First-principles data

Compound & System & Functional & Remark & Work-function modification Δϕ due to the coating [eV] \\
\hline
clean copper (111) surface & ordered monolayer of the carboxylic acid C13H26O2 (R-COOH → RCOO* + ½ H2, R = dodecyl), coverage 3.64 molecules nm⁻², 1 per surface cell & BEEF-vdW on rev-vdW-DF2 geometries & this kind of calculation missed its lab check; such changes were mostly too negative & -0.79 \\